DFT results

GaInN₄Y₂ [P4̄2m, no. 111]
functional: DFT (PBEsol)
hole effective mass mh* harmonically averaged over directions: 1.646 mₑ

Al₂GaN₃ [C222, no. 21], at 2.5 GPa
functional: DFT-LDA
hole effective mass mh* harmonically averaged over directions: 0.620 mₑ

TiSiC2 [P3m1]
functional: DFT (PBE)
remark: doubtful
hole effective mass mh* harmonically averaged over directions: 1.922 mₑ

Ge₃N₈Si₃ [P31c, no. 159], +1% biaxial strain in the (0001) plane
functional: DFT (r2SCAN)
hole effective mass mh* harmonically averaged over directions: 1.349 mₑ
strain energy per atom: 2.880 meV per atom
average in-plane stress (tensile positive): 4.373 GPa